Task: estimate the r2SCAN meta-GGA result for CaYb4O5 (I4/m) (spin-restricted).
Answer: theoretical density 9.89 g/cm3, cohesive energy 5.62 eV atom⁻¹ and DOS at EF 0.46 per eV per atom

Task: estimate the r2SCAN meta-GGA result for Na2ReN3 (Cmc21).
Answer: calculated electronic band gap 1.94 eV